Task: estimate the r2SCAN+rVV10 with HSE06 band edges result for a film of Zr2Ni(110) on lanthanum disilicate (001) (remark: this method failed a lab check: a barrier's change between two metals on one substrate).
Answer: electron barrier 2.58 eV and hole barrier 4.37 eV

Q: What does r2SCAN with HSE06 band edges give for scandium monosilicide/H-terminated diamond(001) (remark: this method failed its lab check)?
A: The electron barrier is 3.85 eV and the hole barrier is 1.45 eV.

Task: estimate the r2SCAN with hybrid band edges result for an a-Ca0.9Ti0.1O1.1/4H-SiC stack (remark: a learned potential made the glass; this method failed a lab check: barrier for electrons).
Answer: electron barrier -0.575 eV

Q: What does r2SCAN with HSE06 band edges give for rhenium diboride/aluminum nitride (10-10) (remark: this method failed its lab check)?
A: The electron barrier is 2.40 eV and the hole barrier is 3.21 eV.

Q: What does r2SCAN+rVV10 with HSE06 band edges give for a film of ScRh3(100) on magnesium oxide (100) (remark: this method failed a lab check: a barrier's change between two metals on one substrate)?
A: The electron barrier is 3.52 eV and the hole barrier is 3.17 eV.

Task: estimate the r2SCAN+rVV10 with HSE06 band edges result for P6222 NbSi2(0001) on P63/mmc BN(0001) (remark: this method failed a lab check: a barrier's change between two metals on one substrate).
Answer: electron barrier 2.49 eV and hole barrier 3.03 eV

Q: What does r2SCAN with HSE06 band edges give for Hf2Pd on GaN(10-10) (remark: this method failed its lab check)?
A: The electron barrier is 0.70 eV and the hole barrier is 2.46 eV.

Task: estimate the r2SCAN result for gold contact on GaAs, Au(001)/GaAs(001), with tin on the gallium site at the interface (impurity sheet density 1.56×10¹⁴ cm⁻²) (remark: a lone dopant may differ; an idealized interface; this method failed its lab check on Si and Ge).
Answer: electron barrier 0.48 eV and hole barrier 0.48 eV